First-principles data

We ran r2SCAN+rVV10 on free-standing 2H-MoTe$_{2}$ monolayer with an O interstitial inside the layer (remark: not checked against measurements) and found that its formation energy when neutral (from O2 gas) is -0.69 eV.
When *MoO$_{2}$(NH$_{2}$) → *MoO$_{2}$ + *NH$_{2}$ on β-Mo$_{2}$N(001) (Mo/N-terminated) is calculated with rev-vdW-DF2 (remark: this method puts whole depositions too far uphill), the reaction energy (each species adsorbed separately) is -0.03 eV.